{"formula": "substrate-free film of 7 cation layers cut parallel to (0001) from a wurtzite-type AlN crystal (P63mc)", "case": "2×2 cell, with 3 × (OH⁻ added on the positive face and H⁺ added on the negative face), doped with 1 In for Al per 33 Å² cell, dopants in the outermost cation layer at the polarization's positive face", "xc": "r2SCAN on r2SCAN+rVV10 geometries", "remark": "the same calculation in r2SCAN+rVV10 missed its lab check", "E(In at site) − E(In at mid-film), negative if favorable [eV per In]": -1.278}
{"formula": "free-standing (101) slab of tetragonal (P42/nmc) ZrO2 with 6 cation layers", "case": "indexed on a 3.6 × 3.6 × 5.2 Å cell, bare, doped with 2 In for Zr and 1 O vacancy per 45 Å² cell, dopants in the outermost cation layer", "xc": "PBEsol on r2SCAN+rVV10 geometries", "remark": "the same calculation in r2SCAN+rVV10 missed its lab check; the doped film is only metastable with the dopants in the middle; includes a rearrangement of a face with the dopants in the middle", "E(In at site) − E(In at mid-film), negative if favorable [eV per In]": -0.585}
{"formula": "substrate-free film of 7 cation layers cut parallel to (0001) from a wurtzite-type ZnO crystal (P63mc)", "case": "2×2 cell, with 2 × (OH⁻ added on the positive face and H⁺ added on the negative face), doped with 1 In for Zn and 1 N for O per 36 Å² cell, dopants in the outermost cation layer at the polarization's positive face", "xc": "PBEsol on r2SCAN+rVV10 geometries", "remark": "the same calculation in r2SCAN+rVV10 missed its lab check", "E(In at site) − E(In at mid-film), negative if favorable [eV per In]": -0.966}
{"formula": "substrate-free film of 7 cation layers cut parallel to (0001) from a wurtzite-type GaN crystal (P63mc)", "case": "2×2 cell, with 3 × (OH⁻ added on the positive face and H⁺ added on the negative face), doped with 1 In for Ga per 35 Å² cell, dopants in the outermost cation layer at the polarization's negative face", "xc": "LDA on r2SCAN+rVV10 geometries", "remark": "the same calculation in r2SCAN+rVV10 missed its lab check", "E(In at site) − E(In at mid-film), negative if favorable [eV per In]": -0.008}